Calculated properties

crystal; symmetry; case; method; remark; result
the aqueous equilibrium [ScCl(H2O)5]²⁺ ⇌ [ScCl(OH)(H2O)4]⁺ + H⁺; -; -; LC-ωPBE-D3(BJ)/SMD//B3LYP-D4 with no outer waters and a literature proton hydration energy; "the same calculation in ωB97M-V/SMD missed its lab check; the method's mean absolute error on like measurements is 4.1 log units"; dissociation constant (pKa, 25 °C) 1.9
reaction MoCp(CO)2(NO)* → Mo(CO)2(NO)* + (Cp)* on Mo(321) precovered with 10.8 NH per nm²; -; periodic surface cell of 1.67 square nanometres; r²SCAN+rVV10//rev-vdW-DF2; "the same calculation in rev-vdW-DF2 missed its lab check on clean surfaces' barriers; the surface itself rearranges; an adsorbed state may be short-lived; it may split as it lands; the barrier may be far too high, as the path may not begin at the reactant's lowest pose; only an estimate, as no saddle converged"; activation energy (Ea) relative to the adsorbed reactant state 1.81 eV
fluorite CaF₂; -; O(F)–Y(Ca) center, energetically preferred configuration in each charge state; HSE06; not checked against measurements; "formation energy change ΔE_form of the defect in charge state 0 for a -1.5% hydrostatic change in cell volume 1 meV; formation energy change ΔE_form of the defect in charge state 0 for a +1.5% hydrostatic change in cell volume 1 meV; change in defect formation energy at -2% biaxial strain in the (001) plane, most favorable orientation, charge state 0 7 meV; change in defect formation energy at +2% biaxial strain in the (001) plane, most favorable orientation, charge state 0 6 meV; E_form(ε = -1%) − E_form(ε = 0), uniaxial σ ∥ [110], q = 0, lowest-energy orientation 0 meV; E_form(ε = +1%) − E_form(ε = 0), uniaxial σ ∥ [110], q = 0, lowest-energy orientation 0 meV"
Pb-doped InGaZnO₄ (R3m, 11.1% of Ga sites substituted, 1.4×10²¹ cm⁻³); -; layered Ga/Zn ordering, periodically repeated neutral impurities, r2SCAN lattice of the pure host crystal, spin-orbit coupling not included; LAK on r²SCAN geometries; "not checked against measurements; its carriers are neither clearly free nor bound"; "energy shift of the top of the valence band on doping, with the cores of the host atoms lined up 0.017 eV; Bloch spectral weight of the VB edge 95 %; Pb character at the top of the valence band 0.1 %; Ev(minority spin) − Ev(majority spin) 0.017 eV"
InMe3 adsorbed on β-Si3N4(0001) with 6.0 Cl and 6.0 NH per nm²; -; coverage 0.67 per nm², intact; r²SCAN+rVV10; "not checked against measurements; at best metastable, as a reacted form is lower in r2SCAN+rVV10"; binding energy to the surface (negative if bound) -0.45 eV
amorphous Al₂O₃ on the (001) surface of bixbyite In₂O₃; -; "O vacancy (charge +2; 0.1 Å into the amorphous Al2O3 from the interface; nearest its centre are O at 1.9 Å, Al at 1.9 Å and O at 2.1 Å) in a stack"; PBEsol on HSE06 geometries; "atoms' shifts narrowly missed their lab check; one small model of the interface; includes a wider rearrangement of the stack"; "initial-state O 1s binding energy shift due to the defect, for a single atom 1.9 Å from the defect centre 1.90 eV; initial-state Al 2p binding energy shift due to the defect, for a single atom 1.9 Å from the defect centre 0.79 eV; initial-state O 1s binding energy shift due to the defect, for a single atom 2.1 Å from the defect centre 1.36 eV; initial-state In 3d binding energy shift due to the defect, for a single atom 2.2 Å from the defect centre 1.24 eV; initial-state O 1s binding energy shift due to the defect, for a single atom 2.4 Å from the defect centre 1.15 eV; initial-state In 3d binding energy shift due to the defect, for a single atom 2.5 Å from the defect centre 1.28 eV"
decomposition of surface-bound SiH₂Cl₂ to surface-bound SiHCl₂ and H on Si-terminated IrSi(011) (b < a < c) bearing an Ir precoverage of 19.1 per nm²; -; periodic surface cell of 1.57 square nanometres; rev-vdW-DF2; "not checked against measurements; the surface itself rearranges; it may split as it lands; an adsorbed state may be short-lived"; reaction energy for separately adsorbed reactants and products -1.98 eV
cubic diamond (C); -; Be(C)–Hᵢ center, charge 0, spin 1/2, about Cs symmetry, nucleus: Be with 1 H at 1.25 Å and 4 C at 1.58 to 1.87 Å, part of the defect, 1.8 Å from the atom with the most spin; r²SCAN on HSE06 geometries; probably depends on the cell's size; "⁹Be Fermi contact parameter -0.29 MHz; ⁹Be anisotropic hyperfine parameter b (A∥ = a + 2b) -2.13 MHz; ⁹Be quadrupole coupling constant -2.35 MHz; N↑ − N↓ in the atom's Voronoi cell 0.058 electrons"
gaseous TiPh(OMe)3; -; name: trimethoxo(phenyl)titanium; G0W0@ωB97X-D3(BJ)//ωB97X-D3(BJ); not checked against measurements; "binding energy of the occupied level numbered 7 from the HOMO, degenerate sets counted once 12.1 eV; binding energy of the occupied level numbered 8 from the HOMO, degenerate sets counted once 13.0 eV; binding energy of the occupied level numbered 9 from the HOMO, degenerate sets counted once 14.0 eV; binding energy of the occupied level numbered 10 from the HOMO, degenerate sets counted once 14.4 eV; binding energy of the occupied level numbered 11 from the HOMO, degenerate sets counted once 15.0 eV; binding energy of the occupied level numbered 12 from the HOMO, degenerate sets counted once 15.2 eV"
amorphous SiO₂ surface with 4.1 OH groups per square nanometer; -; "reaction O-H* + O-Sn(OH)3* → (O)2Sn(OH)2* + H2O (condensation; following O-H* + SnCl4 → O-SnCl3* + HCl and then O-SnCl3* + H2O → O-SnCl2(OH)* + HCl and then O-SnCl2(OH)* + H2O → O-SnCl(OH)2* + HCl and then O-SnCl(OH)2* + H2O → O-Sn(OH)3* + HCl; the grafted Sn is bonded to one O and one OH of the surface), computational cell spanning 1.45 nm^2"; RPBE//r²SCAN+rVV10; "not checked against measurements; one patch of a glass that a learned potential made"; "energy of reaction including desorption of the gaseous product 0.01 eV; energy change to the adsorbed products, before desorption -0.43 eV; ΔE for desorption of the volatile product 0.44 eV"
zircon (ZrSiO₄); -; P(Si)–Hᵢ center, charge 0, Cs symmetry, atom: the defect's H, with 1 P as neighbours; r2SCAN; -; "highest local vibrational mode (LVM) frequency with only this atom allowed to move 2568 cm-1; single-atom vibrational frequency along the axis of intermediate stiffness with all other atoms frozen 1478 cm-1; Einstein wavenumber along the softest principal axis (all other atoms fixed) 1051 cm-1"
free-standing (001)-cut membrane of rutile-structured TiO₂ (P42/mnm) comprising 10 cationic layers; -; 2×2 cell, 4 × (O → 2 F) on each face, 84 Å² cell; r²SCAN+rVV10; not checked against measurements; "⟨d_bond⟩ in cation layer 1 from the surface (both faces averaged) 1.841 Å; ⟨d_bond⟩ in cation layer 2 from the surface (both faces averaged) 1.918 Å; ⟨d_bond⟩ in cation layer 3 from the surface (both faces averaged) 1.942 Å; ⟨d_bond⟩ in cation layer 4 from the surface (both faces averaged) 1.948 Å; ⟨d_bond⟩ in cation layer 5 from the surface (both faces averaged) 1.950 Å"
molybdenite (MoS₂); P6₃/mmc; C(S)–C(S) center, 2H polytype, at the measured lattice, charge 0, D3h symmetry, local vibrational mode: the highest of 5, shared by the defect's C and C; r2SCAN; -; "ω_harm 712 cm-1; harmonic vibrational frequency with carbon-13 substituted for both of the defect's carbon-12 atoms 686 cm-1"
amorphous In2O3; -; "O atom (bonded to 4 In; to 3 In without the defect; 2.64 Å from the defect) at interstitial H (charge -1; as H on metal; nearest metals In at 2.0 Å, In at 2.1 Å, In at 2.4 Å, In at 2.8 Å and In at 3.3 Å)"; r2SCAN; "not checked against measurements; a learned potential made the glass; usually not the lowest form at this charge; without the cell's charged background, about 0.2 eV higher per unit of positive charge; with the core hole its sign may differ"; "initial-state oxygen 1s core-electron binding energy minus its mean value in the film without defects 0.17 eV; change in the atom's initial-state O 1s binding energy on introducing the defect 0.13 eV"
the reaction MoOBr4* → MoBr4* + O* on Mo/Si-terminated tetragonal MoSi2(110); -; -; rev-vdW-DF2; this method puts whole depositions too far uphill; reaction energy for separately adsorbed reactants and products -0.69 eV
formation of SiHF(OH)(SiH₃) and H₂ from SiH₂F(SiH₃) and H₂O in aqueous solution; -; 1 M undissociated species in pure water, implicit solvent only; LC-ωPBE-D3(BJ)/SMD//B3LYP-D4; checked against only a few measurements; Gibbs free energy of reaction at 25 °C -76.8 kJ mol⁻¹
Ge; Fd-3m; ordered alloy with antimony at a site fraction x = 1/16 on the germanium sublattice, charge-neutral Ge₁₅Sb cell with R3m symmetry; PBEsol; -; average lattice parameter a referred to the host unit cell 5.759 Å
interstitial H near the interface of amorphous Al2O3 on SnO(001); -; 4.9 Å into the amorphous Al2O3 from interface 2, bonded to 1 O at charge +1, bonded to 2 Al at charge -1, Fermi level at the VBM of SnO, against H2 molecules; HSE06+D3(BJ); "one site in one model; not checked against measurements"; "defect formation energy in charge state +1 0.53 eV; defect formation energy in charge state 0 2.25 eV"
sapphire (Al₂O₃); -; C(Al)–Ca(Al) center, charge -1, spin 1/2, about C1 symmetry, nucleus: O with 1 C at 1.43 Å and 3 Al at 1.91 to 2.11 Å, 1.43 Å from the atom with the most spin; HSE06; -; "principal component of A(¹⁷O) with the smallest absolute value -25.5 MHz; principal component of A(¹⁷O) with the second-largest magnitude -27.4 MHz; largest-magnitude principal value of the ¹⁷O hyperfine tensor -57.2 MHz; core contribution to the ¹⁷O Fermi contact term 5.74 MHz"
tetragonal P42/nmc HfO₂ with Ce substituting 12.5% of the cations; -; coherent with the (111) plane of the polar phase at -2% biaxial strain, in its own most stable orientation, one SQS supercell (Hf₂₈Ce₄O₆₄); LDA; "the same calculation in r2SCAN+rVV10 missed its lab check; the tetragonal cell is distorted, and is tetragonal only on average"; energy relative to the polar orthorhombic Pca2_1 film 18.5 meV per formula unit
OOH(ads) on Cl-precovered Ru(0001) with an Cl areal density of 5.9 × 10^14 cm⁻²; -; periodic surface cell of 1.02 square nanometres; rev-vdW-DF2; an adsorbed state may be short-lived; "adsorbate net charge from Bader charge analysis -0.56 e; Δφ on adsorption 0.23 eV; highest harmonic wavenumber of the adsorbate 3319 cm-1"
gas-phase reaction Ni(C5Me5)2 → Ni(C5Me5) + C5Me5; -; -; a collision-limit estimate on ωB97M(2)//PBE0-D3(BJ); "not checked against measurements; a ground state's spin is unsure"; "log10 k∞ (s⁻¹), upper bound, 200 °C -21.4; log10 k∞ (s⁻¹), upper bound, 300 °C -14.0; log10 k∞ (s⁻¹), upper bound, 400 °C -8.8"
W(110)-(2×1)-O (θ = 1/2, 3-fold hollow sites); -; "Al atom (in C2H6Al; bonded to 2 C, and to 2 O of the surface) of the adsorbed product of the step AlMe3 → AlMe2* + Me*, 0.88 nm⁻² coverage"; r²SCAN+rVV10; the product may have lower forms; "d(Al–C) 1.95 Å; shortest adsorbate–surface Al–O distance 1.89 Å; longest Al–O bond length to the surface 1.91 Å; perpendicular height above the outermost heavy atom of the adsorbate-free substrate 1.5 Å"
surface-hydroxylated m-HfO₂(-111) (2.3 OH_t and 2.3 OH_br per nm²); -; "surface Hf atom (bonded to 6 O and H; 1.9 Å below the adsorbate-free surface's top heavy atom) beside intact adsorbed SiH3Cl, 0.76 nm⁻² coverage"; HSE06 ΔSCF on r²SCAN+rVV10 geometries; "its lab check passed, but had no case like this; partly dissociated, with a bond stretched by over 18%; its calibration, in a metal, may not carry over; at best metastable, as a reacted form is lower; less sure for a transition metal in a compound"; Hf 4f7/2 core ionization energy (relative to the vacuum level of the surface with no adsorbate, calibrated using one experimental peak) 21.37 eV